Computed values

- HgSbNI₂ (Amm2): rev-vdW-DF2 density ρ 5.969 g/cm3, average nearest-neighbor distance 2.398 Å, unit-cell edge length a 4.042 Å, length of lattice vector b 10.80 Å, unit-cell edge length c 7.523 Å, mean first-shell distance at the Sb site 1.854 Å
- NbHfCN (R3m): DFT-PBEsol density ρ 10.97 g/cm3, average nearest-neighbor distance 2.228 Å, unit-cell edge length a 3.164 Å, unit-cell edge length c 15.58 Å, average Nb-site bond length (6 nearest neighbors) 2.234 Å
- FeSe (iron monoselenide) (P4/nmm): r2SCAN+rVV10 (remark: not the ground state; doubtful) density ρ 6.173 g/cm3, average nearest-neighbor distance 2.280 Å, unit-cell edge length a 3.641 Å, unit-cell edge length c 5.472 Å, average Fe-site bond length (8 nearest neighbors) 2.427 Å; vs observed: density 6.7 g/cm³ (300 K), a = 3.77, c = 5.52 Å (anti-B10 (anti-PbO type), tetragonal, FeSex, x between 0.8 and 1.0)
- ordered YInAl₀.₅Ga₀.₅N₃ (Pm): DFT-PBE density ρ 6.608 g/cm3, average nearest-neighbor distance 2.230 Å, unit-cell edge length a 5.723 Å, length of lattice vector b 3.295 Å, unit-cell edge length c 7.838 Å, conventional-cell β 90.33 degrees
- ordered Ta₀.₅Nb₀.₅Si₀.₅Ge₀.₅ (Pmm2): DFT-PBEsol density ρ 9.656 g/cm3, average nearest-neighbor distance 2.662 Å, unit-cell edge length a 3.215 Å, length of lattice vector b 8.102 Å, unit-cell edge length c 4.946 Å, average Ta-site bond length (11 nearest neighbors) 2.829 Å
- MgSe2O5 (C2/c): DFT-PBEsol density ρ 4.113 g/cm3, average nearest-neighbor distance 1.757 Å, unit-cell edge length a 7.933 Å, length of lattice vector b 10.66 Å, unit-cell edge length c 5.575 Å, conventional-cell β 116.0 degrees
- ZnBi₂PbO₆ (R3): DFT-PBEsol density ρ 9.285 g/cm3, average nearest-neighbor distance 2.136 Å, unit-cell edge length a 5.804 Å, unit-cell edge length c 14.46 Å, average Pb-site bond length (6 nearest neighbors) 2.202 Å
- PdInSn (Amm2): DFT-PBEsol density ρ 9.070 g/cm3, average nearest-neighbor distance 2.835 Å, unit-cell edge length a 3.114 Å, length of lattice vector b 3.247 Å, unit-cell edge length c 12.31 Å, average Pd-site bond length (12 nearest neighbors) 2.951 Å
- BaNCOCl (P2₁/m): DFT-PBE density ρ 3.571 g/cm3, average nearest-neighbor distance 1.923 Å, unit-cell edge length a 5.581 Å, length of lattice vector b 4.518 Å, unit-cell edge length c 8.065 Å, conventional-cell β 100.8 degrees
- HgBa₂Ca₂Fe₃O₈ (P4/mmm): DFT-PBEsol density ρ 6.190 g/cm3, average nearest-neighbor distance 2.106 Å, unit-cell edge length a 3.798 Å, unit-cell edge length c 15.83 Å, average Fe-site bond length (4 nearest neighbors) 1.899 Å
- BeGeCTe (R3m): rev-vdW-DF2 density ρ 5.488 g/cm3, average nearest-neighbor distance 2.031 Å, unit-cell edge length a 3.148 Å, unit-cell edge length c 23.40 Å, mean first-shell distance at the Ge site 1.915 Å
- NbSiC2 (P3m1): DFT-PBEsol density ρ 4.971 g/cm3, average nearest-neighbor distance 1.952 Å, unit-cell edge length a 3.206 Å, unit-cell edge length c 21.77 Å, average Nb-site bond length (4 nearest neighbors) 2.061 Å
- Cd₂OTe (P3m1): DFT-PBE density ρ 6.059 g/cm3, average nearest-neighbor distance 2.383 Å, unit-cell edge length a 4.065 Å, unit-cell edge length c 7.057 Å, mean first-shell distance at the Cd site 2.339 Å
- cubic lead hafnium oxide (Pm3̄m), started as Pmmm: DFT-PBE density ρ 10.06 g/cm3, average nearest-neighbor distance 2.248 Å, unit-cell edge length a 4.153 Å, smallest separation between any lead atom and another atom 2.936 Å
- TiNbSi₄ (I4/mmm): DFT-PBEsol density ρ 4.318 g/cm3, average nearest-neighbor distance 2.561 Å, unit-cell edge length a 5.078 Å, unit-cell edge length c 7.549 Å, average Ti-site bond length (8 nearest neighbors) 2.605 Å
- TaSiC₂ (P6₃mc): DFT-PBEsol density ρ 7.938 g/cm3, average nearest-neighbor distance 1.957 Å, unit-cell edge length a 3.198 Å, unit-cell edge length c 22.02 Å, average Ta-site bond length (4 nearest neighbors) 2.073 Å
- TaSbO₅ (P2/m): DFT-PBEsol density ρ 7.399 g/cm3, average nearest-neighbor distance 1.948 Å, unit-cell edge length a 6.258 Å, length of lattice vector b 3.778 Å, unit-cell edge length c 7.277 Å, conventional-cell β 93.08 degrees
- ordered HgS₀.₈Se₀.₂ (Cm): DFT-PBEsol density ρ 7.680 g/cm3, average nearest-neighbor distance 2.558 Å, unit-cell edge length a 13.93 Å, length of lattice vector b 4.198 Å, unit-cell edge length c 10.29 Å, conventional-cell β 119.5 degrees
- InGaN2 (I-42d): DFT-PBE density ρ 6.417 g/cm3, average nearest-neighbor distance 2.030 Å, unit-cell edge length a 4.818 Å, unit-cell edge length c 9.477 Å, smallest separation between any gallium atom and another atom 1.980 Å
- ordered In₀.₂₅Ga₀.₂₅Al₀.₅N (P4̄2m): DFT-PBEsol density ρ 5.170 g/cm3, average nearest-neighbor distance 1.945 Å, unit-cell edge length a 4.562 Å, unit-cell edge length c 4.546 Å, average In-site bond length (4 nearest neighbors) 2.113 Å
- fluorite titanium(IV) oxide (Fm3̄m): DFT-PBEsol density ρ 4.865 g/cm3, average nearest-neighbor distance 2.069 Å, unit-cell edge length a 4.777 Å, smallest separation between any titanium atom and another atom 2.069 Å; vs observed: TiO2 (phase not stated): density 4.26 g/cm³ (theoretical density)
- TiNbN₂ (P4/mmm): DFT-r2SCAN density ρ 6.883 g/cm3, average nearest-neighbor distance 2.162 Å, unit-cell edge length a 3.069 Å, unit-cell edge length c 4.324 Å, smallest separation between any niobium atom and another atom 2.162 Å
- InAlO₃ (Cm): DFT-PBEsol density ρ 5.689 g/cm3, average nearest-neighbor distance 1.896 Å, unit-cell edge length a 12.05 Å, length of lattice vector b 3.133 Å, unit-cell edge length c 5.906 Å, conventional-cell β 96.25 degrees
- face-centered cubic elemental potassium: DFT-PBEsol density ρ 0.915 g/cm3, average nearest-neighbor distance 4.646 Å, unit-cell edge length a 6.571 Å, smallest separation between any potassium atom and another atom 4.646 Å; vs observed: K (bcc, Im-3m): density 0.86 g/cm³